First-principles data

Within harmonic transition-state theory on optB88-vdW//rev-vdW-DF2, the elementary step MoO2Cl2* → MoOCl2* + O* on O-covered Mo(110) with 10.7 preadsorbed O atoms per nm² (1.12 nm² cell) (remark: the same calculation in rev-vdW-DF2 missed its lab check on clean surfaces' barriers; the layer has a lower arrangement that the search missed; the barrier may be far too high, as the path may not begin at the reactant's lowest pose; the layer rearranges into a higher form than its reference, and a lower one may exist; may be too fast, as any rise to the separated fragments isn't counted) is found to have a log10 of the reaction probability per collision from the gas (300 °C, if the layer doesn't block it) of 0.0.

Within harmonic transition-state theory on RPBE//rev-vdW-DF2, the reaction Ru(cymene)(chd)* → Ru(cyclo[C(C(CH3)2)CHCHC(CH3)CHCH])(chd)* + H* on Ru(0001) precovered with 5.7 NH per nm² (1.59 nm² cell, chd: 1,3-cyclohexadiene, cymene: p-cymene) (remark: the barrier may be too high, as the path starts above the reactants' lowest state; any barrier to entering the layer is left out; may be too fast, as any rise to the separated fragments isn't counted) is found to have a log10 of the reaction probability per collision from the gas (300 °C, if the layer doesn't block it) of -29.5.